Calculations on the neutral Y vacancy (VY) in YAgS$_2$ (C2/m) (32-atom supercell, referenced to the pure elements) with TM (remark: doubtful: it includes the strain energy of another functional's geometry) yield a formation energy of 8.5 eV. With PET-OMAD-S (machine-learned potential), we obtain for neutral interstitial Pt (Pt$_{\mathrm{i}}$) in Mg$_3$Pt$_3$Al$_2$ (P6$_3$/mcm) (32-atom supercell, referenced to the pure elements) a formation energy of 0.3 eV.